First-principles data

* tetragonal SnNb (space group I4/mmm): GGA-PBEsol volume 22.0 Å³ per atom
* orthorhombic MoW3Se6Te2 (space group Pmm2): r2SCAN+D3(BJ) volume 21.8 Å³ per atom